{"formula": "Rh2Al3", "sg": "P-3m1", "case": "(0001) slab, film thickness 10.2 Å", "xc": "vdW-DF3-opt1", "vacuum work function [eV]": 4.61}
{"formula": "RuPdGa2", "case": "(110) slab, thickness ≈ 9 Å", "xc": "rev-vdW-DF2", "vacuum work function [eV]": 5.00}
{"formula": "La6BiSe5", "sg": "C2/m", "case": "(010) slab, film thickness 19.5 Å", "xc": "DFT-PBEsol", "vacuum work function [eV]": 2.40}
{"formula": "CoPt3Cu2", "sg": "Pmm2", "case": "(110) slab, film thickness 6.5 Å", "xc": "hybrid DFT (HSE06)", "vacuum work function [eV]": 5.21}